DFT results

r2SCAN+D3(BJ) predicts that Bi4S3Te3 (space group Cm) (-3% biaxial strain in the (0001) plane) has a first-shell Te bond distance (max.) of 2.999 angstrom and a strain perpendicular to the (0001) plane of 3.159 %.
DFT-HSE06 gives orthorhombic AsIrTe (space group Pca2₁, no. 29) (-2.25% uniaxial strain parallel to [010]) a first-shell Te bond distance (max.) of 2.633 angstrom and a mean strain normal to the load axis of 0.400 %.
DFT-HSE06 predicts that orthorhombic Hg₂MgTe₆Zn₃ (space group Pmm2, no. 25) (3 GPa) has a first-shell Te bond distance (max.) of 2.773 angstrom and a volumetric change of -5.870 %.
DFT-r2SCAN predicts that GeBi2S2Te2 (space group Imm2) (at 6 GPa) has a first-shell Te bond distance (max.) of 3.194 angstrom and a volumetric change of -12.12 %.
DFT-r2SCAN predicts that monoclinic Cu₂SnTe₃ (space group Cc, no. 9) (-1% uniaxial strain parallel to [001]) has a first-shell Te bond distance (max.) of 2.864 angstrom and a mean strain normal to the load axis of 0.300 %.
DFT-r2SCAN predicts that HgPb3Se2Te2 (space group Cmmm) (-2.4% biaxial strain in the (010) plane) has a first-shell Te bond distance (max.) of 3.295 angstrom and a strain perpendicular to the (010) plane of 1.179 %.
DFT-r2SCAN predicts that orthorhombic MoReS₂Te₂ (space group Imm2, no. 44) ((001) plane strained biaxially by -1.6%) has a first-shell Te bond distance (max.) of 2.895 angstrom and a strain perpendicular to the (001) plane of 1.635 %.
DFT-r2SCAN predicts that monoclinic Ge₆Se₅Te (space group C2/m, no. 12) (2 GPa) has a first-shell Te bond distance (max.) of 2.905 angstrom and a volumetric change of -4.450 %.
r2SCAN+D3(BJ) gives monoclinic PtTa₂Te₆ (space group C2/m, no. 12) (0.5 GPa) a first-shell Te bond distance (max.) of 2.870 angstrom and a volumetric change of -1.304 %.
DFT-r2SCAN predicts that monoclinic CaCs₂Mn₂Te₄ (space group C2/m, no. 12) ((010) plane strained biaxially by +0.8%) has a first-shell Te bond distance (max.) of 2.796 angstrom and a strain perpendicular to the (010) plane of -0.480 %.
r2SCAN+D3(BJ) gives monoclinic SSe₄TeW₃ (space group Cm, no. 8) (4 GPa) a first-shell Te bond distance (max.) of 2.697 angstrom and a volumetric change of -6.765 %.
DFT-HSE06 predicts that orthorhombic Cd₂PbSTe₂ (space group Imm2, no. 44) ((001) plane strained biaxially by +0.5%) has a first-shell Te bond distance (max.) of 3.120 angstrom and a strain perpendicular to the (001) plane of -0.716 %.